Simulation summary

crystal  symmetry  method  mass per unit volume [g/cm^3]  formation energy ΔEcp relative to the most competing phases [meV atom⁻¹]
MgMnCl4  Fdd2  r²SCAN+U  2.75  21